Calculated properties

LDA run on Ir2BaAs2 (space group I4/mmm, No. 139) finished: cell volume per atom = 20.4 Å³/atom